Calculated properties

Rb2SnBr2Cl4 (space group I4/mmm) / r²SCAN+rVV10 / absolute value of eQV_zz/h at the chlorine nucleus: 31.5 MHz / highest nuclear quadrupole resonance frequency of chlorine: 15.7 MHz
Ac5As2O10Cl (space group C2/m) / r²SCAN / absolute value of eQV_zz/h at the chlorine nucleus: 6.51 MHz / highest nuclear quadrupole resonance frequency of chlorine: 3.56 MHz
KCrSe2 (space group R-3m) / r²SCAN / absolute value of eQV_zz/h at the chromium nucleus: 3.24 MHz / highest nuclear quadrupole resonance frequency of chromium: 1.62 MHz / V_zz at the Se nucleus: -4.25 ×10²¹ V/m² / EFG asymmetry parameter η at the Se site: 0.00
RbOH (rubidium hydroxide) (space group P21/m, monoclinic) / r²SCAN / absolute value of eQV_zz/h at the oxygen nucleus: 9.11 MHz / highest nuclear quadrupole resonance frequency of oxygen: 2.73 MHz / V_zz at the H nucleus: 4.74 ×10²¹ V/m² / EFG asymmetry parameter η at the H site: 0.02 / absolute value of eQV_zz/h at the hydrogen nucleus: 0.327 MHz / highest nuclear quadrupole resonance frequency of hydrogen: 0.247 MHz
Ti6BiN (space group R-3m, rhombohedral) / r²SCAN / absolute value of eQV_zz/h at the bismuth nucleus: 201 MHz / highest nuclear quadrupole resonance frequency of bismuth: 33.4 MHz / V_zz at the N nucleus: 0.75 ×10²¹ V/m² / EFG asymmetry parameter η at the N site: 0.00 / absolute value of eQV_zz/h at the nitrogen nucleus: 0.369 MHz / highest nuclear quadrupole resonance frequency of nitrogen: 0.276 MHz
Ba4BiAsO (space group I4mm, tetragonal) / r²SCAN+rVV10 / absolute value of eQV_zz/h at the arsenic nucleus: 24.4 MHz / highest nuclear quadrupole resonance frequency of arsenic: 12.2 MHz / V_zz at the O nucleus: 2.15 ×10²¹ V/m² / EFG asymmetry parameter η at the O site: 0.00 / absolute value of eQV_zz/h at the oxygen nucleus: 1.33 MHz / highest nuclear quadrupole resonance frequency of oxygen: 0.399 MHz
GdCuO2 (space group P63/mmc, hexagonal) / r²SCAN / absolute value of eQV_zz/h at the copper nucleus: 48.4 MHz / highest nuclear quadrupole resonance frequency of copper: 24.2 MHz / V_zz at the O nucleus: 4.64 ×10²¹ V/m² / EFG asymmetry parameter η at the O site: 0.00 / absolute value of eQV_zz/h at the oxygen nucleus: 2.87 MHz / highest nuclear quadrupole resonance frequency of oxygen: 0.861 MHz
Y8ZnAl2 (space group C2/m, monoclinic) / r²SCAN / absolute value of eQV_zz/h at the aluminum nucleus: 3.73 MHz / highest nuclear quadrupole resonance frequency of aluminum: 1.00 MHz
Rb2BaPa2O7 (space group I4/mmm, tetragonal) / r²SCAN / absolute value of eQV_zz/h at the barium nucleus: 5.43 MHz / highest nuclear quadrupole resonance frequency of barium: 2.72 MHz / V_zz at the Pa nucleus: 1.43 ×10²¹ V/m² / EFG asymmetry parameter η at the Pa site: 0.00
Na3Cr3TaSe8 (space group R-3m, rhombohedral) / r²SCAN / absolute value of eQV_zz/h at the chromium nucleus: 7.92 MHz / highest nuclear quadrupole resonance frequency of chromium: 3.97 MHz
Cu2MnSnTe2S2 (space group C2) / r²SCAN / absolute value of eQV_zz/h at the manganese nucleus: 23.7 MHz / highest nuclear quadrupole resonance frequency of manganese: 6.61 MHz / V_zz at the Sn nucleus: -4.58 ×10²¹ V/m² / EFG asymmetry parameter η at the Sn site: 0.52 / V_zz at the Te nucleus: 45.1 ×10²¹ V/m² / EFG asymmetry parameter η at the Te site: 0.03
ZrPdPtAu (space group I-4m2) / r²SCAN / absolute value of eQV_zz/h at the palladium nucleus: 32.1 MHz / highest nuclear quadrupole resonance frequency of palladium: 9.64 MHz